B4 zinc oxide, Cr$_{Zn}$ defect, charge +2, 2 unpaired electrons by HSE06 → Cr–O distance to the 4 nearest O neighbors 1.79 Å, spring constant along the Cr–O axis for each of the 4 nearest O atoms 15.0 eV/Å²